Task: estimate the HISS result for monoclinic I2 Pb2 S2 Sn1 (C2/m).
Answer: harmonic mean of the directional hole effective masses 0.275 m₀ and E_mix (ref. Pb₃S₂I₂ and Sn₃S₂I₂, both C2/m) 12.27 meV/atom

Q: What does DFT (PBEsol) give for orthorhombic Ag3 La1 Si2 (Cmmm) (on the lattice of LaAg3Al2)?
A: The electron-phonon coupling strength λ is 0.761 and the electron mean free path (EMFP) at room temperature is 5.176 nm.